wurtzite aluminum nitride [P6$_{3}$mc], N–N complex (N$_{i}$–N$_{i}$), C1 geometry, q = -1 by HSE06 at r²SCAN's lattice (remark: the defect has a further local mode, which wasn't calculated) -> nitrogen–nitrogen bond distance (shortest in the defect centre) 1.323 angstrom